Compound, Symmetry, System, Functional, Remark, Result
Ca/Zr co-substituted wurtzite AlN with cation-site fractions of 16.7% Ca and 16.7% Zr, -, "film orientation (0001), biaxial strain -1%, one Al32Ca8Zr8N48 SQS, switching path: uniform, via layered hexagonal", r²SCAN+rVV10, -, saddle-point volume per cation site 22.07 Å^3; c/a ratio at the transition state 1.454; theoretical band gap (at the transition state) 1.53 eV
Al-vacancy defect near the interface of pseudomorphically strained Al0.25Ga0.75N on GaN(0001), -, "4.2 Å into the Al0.25Ga0.75N from interface 1, the Ga face, (0001), of GaN against Al0.25Ga0.75N, at a site bonded to 4 N, Fermi level at the VBM of GaN, against fcc Al", DFT-r2SCAN, one site in one model; a broken-symmetry spin state; not checked against measurements, formation energy (q = +1) 9.29 eV
"ZrO2 (polar orthorhombic, No. 29) doped with La and V on 3.12% and 3.12% of the cation sites respectively", -, "no applied stress, random alloy modelled by one Zr30LaVO64 SQS, single-domain, axis convention: 1 the longest axis, 3 parallel to P on the fluorite-referenced branch", DFT-r2SCAN, not checked against measurements, piezoelectric tensor component e33 -1.70 C m⁻²; piezoelectric tensor component e31 -2.49 C m⁻²; piezoelectric tensor component e32 -1.94 C m⁻²; piezoelectric tensor component e15 -0.47 C m⁻²; piezoelectric tensor component e24 0.77 C m⁻²
P4̅m2 InAlP2 with O at 6.8×10²⁰ cm⁻³ on 3.12% of P sites, -, "neutral dopants arranged periodically in an ordered alloy, fixed undoped r2SCAN cell, without spin-orbit interaction", LAK on r²SCAN geometries, not checked against measurements, "change in energy on doping of the lowest component of the split majority-spin conduction band edge 0.034 eV; share of spectral weight held by the lowest level resulting from the splitting of the majority-spin CBM 50 %; change in energy on doping of the second-lowest component of the split majority-spin conduction band edge 0.128 eV; spectral weight of the second-lowest level into which the conduction band edge splits, majority spin 36 %"
tetragonal SrTiO3, I4/mcm, "Hg on Ti's site, net spin 0 μB at charge 0 and 1 μB at charge -1, in a metastable form at charge 0", HISS + one-dimensional multiphonon theory with HSE06 coupling, "one charge is never the lowest (negative U); depends on the cell's size; may include a distortion of the host itself; such values missed their lab check badly, and real capture can be far faster", "direct nonradiative multiphonon electron capture cross section at T = 300 K, initial charge state 0 6.1e-18 cm²"
HfZrO4, Pc, "N_O-Sc_Hf complex, polar orthorhombic phase, Hf and Zr in alternate (001) planes, charge +3, at a 3-fold site of O, C1 symmetry, local vibrational mode: the 2nd highest of 2, an asymmetric O-N-O stretch", HSE06 at r²SCAN's lattice, "its lab check passed, but had no case like this", harmonic wavenumber ν̃ 1027 cm-1
β-Si3N4(0001) surface terminated with 6.0 OH and 6.0 NH per nm², -, "band of the bend of NH bonded to two Si (the higher in wavenumber of 2 such; 2 modes per cell) at the reacting site before the step O-H* + HfCl4 → O-HfCl3* + HCl, slab model with a cell area of 1.5 nm²", r²SCAN+rVV10, such values missed their lab check in r2SCAN+rVV10, ω_harm (intensity-weighted mean) 1193 cm-1; harmonic wavenumber ν̃ of the deuterated analogue (D instead of H) 1013 cm-1
cubic InAl3As4, P-43m, "point defect Ba_In, alloy with ordered site occupancies", DFT-HSE06, -, "nearest-neighbour distance d_NN of Ba (neighbour: As), charge +2 3.03 angstrom; off-center displacement of Ba (charge state +2) 0.88 angstrom; nearest-neighbour distance d_NN of Ba (neighbour: As), charge +1 2.92 angstrom; off-center displacement of Ba (charge state +1) 0.84 angstrom; nearest-neighbour distance d_NN of Ba (neighbour: As), charge 0 2.92 angstrom; off-center displacement of Ba (charge state 0) 0.72 angstrom"
corundum (Al2O3), -, "Y_Al-Zn_Al complex, charge 0, spin 1/2, about C1 symmetry, nucleus: Y with 8 O at 2.07 to 3.04 Å, part of the defect, 4.19 Å from the atom with the most spin", DFT-HSE06, the isotropic part lacks core polarization, ⁸⁹Y isotropic hyperfine coupling constant -7.78 MHz; Y-89 axial HFCC b (A∥ = a_iso + 2b) -2.60 MHz
amorphous InZnO_x (In/Zn = 1/1), -, "In atom (bonded to 5 O; 3.49 Å from the defect) at an O vacancy with one H 4.2 Å away (charge +1; as H on metal; the missing O was bonded to 3 In and 1 Zn; the metals nearest to the vacant site are In at 2.0 Å, In at 2.3 Å, In at 2.5 Å, Zn at 2.6 Å and Zn at 2.6 Å)", HSE06 on r²SCAN geometries, "such values missed their lab check, which had only other elements; a learned potential made the glass", ¹¹⁵In nuclear quadrupole coupling constant (C_Q) -173 MHz
amorphous InGaO_x (In/Ga = 1/5), -, "O atom (bonded to 1 In and 2 Ga; 3.82 Å from the defect) at interstitial H (charge +1; as a hydroxyl; nearest metals Ga at 2.4 Å, Ga at 2.5 Å, Ga at 2.9 Å, In at 3.0 Å and Ga at 3.1 Å)", HSE06 on r²SCAN geometries, such values missed their lab check; a learned potential made the glass; includes a lasting rearrangement of the glass, ¹⁷O quadrupolar coupling constant C_Q 5.29 MHz
tetragonal MoSi2, I4/mmm, point defect Co_Mo, DFT-r2SCAN, not checked against measurements; may not be converged with the cell's size, dissolution energy of Co with elemental bulk Co and Mo as reference states 2.04 eV
perovskite-phase SrHfO3 with Sn occupying 2 of the Hf sites in 8 formula units, -, "one special quasirandom structure relaxed to zero stress, space group P21/m, pseudocubic a ≤ b ≤ c", r²SCAN+rVV10, not checked against measurements, cell parameter a 4.065 angstrom; lattice parameter b 4.066 angstrom; unit-cell dimension c 4.067 angstrom; V per formula unit 67.22 Å^3; average M–X–M angle between connected octahedra 158.0 °; maximum lattice angle deviation from 90° 0.2 °
bixbyite La2O3, -, point defect S_O, DFT-HSE06, -, "nearest-neighbour distance d_NN of S (neighbour: O), charge +6 1.52 angstrom; off-center displacement of S (charge state +6) 2.61 angstrom; nearest-neighbour distance d_NN of S (neighbour: O), charge +2 1.70 angstrom; off-center displacement of S (charge state +2) 1.79 angstrom; nearest-neighbour distance d_NN of S (neighbour: La), charge 0 2.67 angstrom; off-center displacement of S (charge state 0) 0.46 angstrom"
the reaction Ni(CH3N(CH2)CH2CH(CH3)O)* → Ni* + CH3N(CH2)CH2CH(CH3)O* on Ni(111), -, -, harmonic transition-state theory on RPBE//rev-vdW-DF2, DFT didn't follow the whole path, "log10 of the forward rate constant in s⁻¹ at 200 °C 0.8; log10 of the forward rate constant in s⁻¹ at 300 °C 2.8; log10 of the forward rate constant in s⁻¹ at 400 °C 4.1; log10 k_b (s⁻¹ per site, unit coverages) at 300 °C 8.4"
"NH/TiN(111) (1 ML, bulk-continuation N sites)", -, "N atom (in C6H18N3Ti; bonded to 2 H and Ti) of the adsorbed product of the step N-Ti(NEtMe)3* + NH3 → N-Ti(NH2)(NEtMe)2* + HNEtMe (earlier: Ti(NEtMe)4 binds at N-H and loses NEtMe as HNEtMe), surface coverage 1.08 nm⁻²", r²SCAN ΔSCF on r²SCAN+rVV10 geometries, "its lab check passed, but had no case like this; an idealized termination; the product may have lower forms; the hole is probably overscreened in this small cell", "N 1s core-level binding energy (CLBE, Fermi-level reference, aligned to one measured peak) 397.65 eV; N 1s chemical shift referenced to the substrate's own N 1s line 0.43 eV; screening component of the substrate-referenced nitrogen 1s binding-energy shift 1.52 eV"
molybdenite (MoS2), P63/mmc, "N_S-O_S complex, 2H polytype, at the measured lattice, charge -1, C3v symmetry, atom: the defect's O, with 3 Mo and 1 N as neighbours", DFT-r2SCAN, -, Einstein wavenumber ν̃_E in the stiffest direction with the remaining atoms held fixed 584 cm-1; Einstein wavenumber along the intermediate principal axis (all other atoms fixed) 430 cm-1; lowest vibrational wavenumber from the single-atom partial Hessian (all other atoms frozen) 428 cm-1
GaN, -, "point defect Pd_Ga, charge 0, spin 3/2, about C3v symmetry, nucleus: N with 4 Ga at 1.94 to 1.95 Å, 4.92 Å from the atom with the most spin, mean of 6 alike", r²SCAN on HSE06 geometries, -, e²Qq/h (¹⁴N) -0.09 MHz; spin density integrated over the atom's Voronoi cell 0.019 electrons
monoclinic HfO2, P21/c, "F on O's site next to S on O's site, in its lowest form at each charge", DFT-r2SCAN, not checked against measurements, "lowest principal value of the elastic dipole tensor for q = +1, E_F = E_VBM (positive = expansive) -2.2 eV; second-largest principal value of the elastic dipole tensor P_ij at q = +1 with the Fermi level at the valence band edge (positive sign for expansion) 9.0 eV; largest principal value of the elastic dipole tensor in charge state +1 with the Fermi level at the VBM (positive for lattice expansion) 19.7 eV"
gaseous Sn(hmds)(OH), -, name: (bis(trimethylsilyl)amido)(hydroxo)tin, G0W0@ωB97X-D3(BJ)//ωB97X-D3(BJ), not checked against measurements, "negative of the energy of occupied level 8 relative to vacuum, counted from the highest, degenerate levels grouped 12.0 eV; negative of the energy of occupied level 9 relative to vacuum, counted from the highest, degenerate levels grouped 13.3 eV; negative of the energy of occupied level 10 relative to vacuum, counted from the highest, degenerate levels grouped 13.6 eV; negative of the energy of occupied level 11 relative to vacuum, counted from the highest, degenerate levels grouped 14.1 eV; negative of the energy of occupied level 12 relative to vacuum, counted from the highest, degenerate levels grouped 14.5 eV; negative of the energy of occupied level 13 relative to vacuum, counted from the highest, degenerate levels grouped 15.1 eV"
subsurface H (interstitial) at stepped Mo(321), -, "H areal density 1.8 nm⁻², energetically preferred site between 2.15 and 4.3 Å deep", rev-vdW-DF2, -, absorption energy of H relative to ½ H2(g) (negative = exothermic) 0.56 eV
(101) face of alpha-cristobalite SiO2 carrying 4.9 hydroxyls per square nanometre as single silanols, -, "N atom (in C4H13N2OSi; bonded to 2 C and Si; one of 2 alike) of the adsorbed product of the step O-SiH(NMe2)2* + H2O2 → O-Si(NMe2)2(OH)* + H2O (earlier: SiH(NMe2)3 binds at O-H and loses NMe2 as HNMe2), surface coverage 0.61 nm⁻²", PBEsol ΔSCF on r²SCAN+rVV10 geometries, "its lab check passed, but had no case like this; the product may have lower forms", BE(N 1s) relative to E_vac of the surface prior to adsorption (single-line experimental calibration) 404.42 eV
"amorphous multicomponent oxide with In, Ga and Zn cations in a mole ratio of 1:4:1", -, "Ga atom (with a share of the trapped electrons; neighbours O at 1.92, 2.01, 2.04 and 2.11 Å; nearest metal Zn at 2.73 Å; 1.56 Å from the defect) at an O vacancy (charge 0; the missing O was bonded to 2 Ga and 1 Zn; nearest metals Ga at 1.6 Å, Zn at 1.7 Å, Ga at 2.2 Å, Ga at 2.6 Å and In at 3.3 Å)", HSE06 ΔSCF on r²SCAN geometries, not checked against measurements; a learned potential made the glass, gallium 2p core-level binding energy minus its mean value in the film without defects -0.85 eV
amorphous GaZnO_x (Ga/Zn = 1/2), -, "Zn atom (bonded to 4 O at 1.89 to 2.02 Å) (the higher in coupling of 2 such), no defects, quench #7", LAK on r²SCAN geometries, such values missed their lab check; a learned potential made the glass, ⁶⁷Zn quadrupolar coupling constant C_Q 26.7 MHz
gaseous Pt(CO)2(thf), -, name: dicarbonyl(tetrahydrofuran)platinum, binary-encounter-Bethe (BEB) theory on Hartree-Fock orbitals with an ωB97M-V threshold, not checked against measurements, 70 eV total electron ionisation (EI) cross-section 22.1 Å²; 100 eV total electron ionisation (EI) cross-section 22.1 Å²; 200 eV total electron ionisation (EI) cross-section 18.4 Å²; 500 eV total electron ionisation (EI) cross-section 11.2 Å²; 1000 eV total electron ionisation (EI) cross-section 6.88 Å²
orthorhombic (Pca2_1) HfO2(001) ferroelectric capacitor with Re(0001) electrodes at zero bias, -, "t = 8 cation layers, hcp Re strained to film, monodomain, abrupt interfaces, P = 0 for cubic fluorite", RPBE on r²SCAN+rVV10 geometries, the same calculation in HSE06 missed its lab check; the electrode is strained by up to 5.3%, Schottky barrier for electrons Φ_Bn (P away from the contact) 1.36 eV; electron barrier height for polarization directed toward the interface 2.64 eV; φ_Bp at the interface where P points from the electrode into the film 3.28 eV; φ_Bp at the interface where P points from the film into the electrode 2.00 eV
hexagonal BN, -, "Mg_B-N_B complex, at the measured lattice, charge -1, atom: N with 3 N at 1.39 to 1.52 Å, part of the defect", HSE06 ΔSCF on r²SCAN geometries, such values missed their lab check, N 1s core-electron binding energy shift (ΔCEBE) relative to the pristine lattice 2.11 eV
product complex of the gas-phase ligand exchange MoO2I2 + Al(N(CH3)2)3 → MoO2(N(CH3)2)I + Al(N(CH3)2)2I, -, singlet state, PW6B95-D3(BJ)//ωB97X-D3(BJ), not checked against measurements, ΔH(298 K) relative to separated reactants -218.7 kJ/mol
a-In-Ga-Zn-O (In:Ga:Zn = 2:2:1) containing an H_i defect, -, "simulation cell of 168 atoms, sample ID 2", HSE06 + transition-state theory with r²SCAN prefactors, "a learned potential made the glass; the activation energy is too high, to judge by measurements", "log10 of the defect diffusivity in cm²/s, charge +1, 100 °C -19.9"
o-phase Hf0.5Zr0.5O2(100) on an amorphous SiO2 layer, -, "O atom (bonded to 1 Si at 1.62 Å, 1 Hf at 2.14 Å and 1 Zr at 2.22 Å; 2.6 Å from the defect's centre; at the interface) at an O vacancy with added N (charge -1; 0.3 Å into the orthorhombic Hf0.5Zr0.5O2 from the interface) in a stack", HSE06 ΔSCF, atoms' shifts narrowly missed their lab check; one small model of the interface; the alloy is an ordered stand-in, oxygen 1s binding-energy shift relative to the mean line inside defect-free orthorhombic Hf0.5Zr0.5O2 0.12 eV
Si, Fd-3m, "periodically ordered alloy containing 1 N_Si per 16 Si lattice sites, neutral Si15N supercell, space group R3m, (111)[11-2] shear, all other stress components relaxed", DFT-PBEsol, "the structure may change to another form before the highest stress; the cell distorts with no load, and only one orientation of that was followed", shear stress based on instantaneous area at a shear strain γ of 11.8% 1.86 GPa; shear stress based on instantaneous area at a shear strain γ of 15.3% 2.56 GPa; shear stress based on instantaneous area at a shear strain γ of 18.8% 3.10 GPa; shear stress based on instantaneous area at a shear strain γ of 22.3% 3.49 GPa; shear stress based on instantaneous area at a shear strain γ of 25.8% 3.79 GPa; shear stress based on instantaneous area at a shear strain γ of 29.3% 3.93 GPa
hydrogen-free a-SiOC containing 9 at.% carbon (Si42C10O64 cell), -, "reaction Si-O + HBr → Si-Br + H-O of one molecule with one Si-O bond, mean value for 3 representative bonds", r²SCAN on r²SCAN+rVV10 geometries, "barely checked against measurements; the glass is a bond-switching model; probably about 0.2 eV too low, to judge by coupled cluster on molecules; at some sites the attacked bond doesn't fully break", transition-state energy relative to the gas-phase molecule and pristine glass 2.23 eV; barrier to reaction from the molecule's energetically most favourable state beside the bond 2.36 eV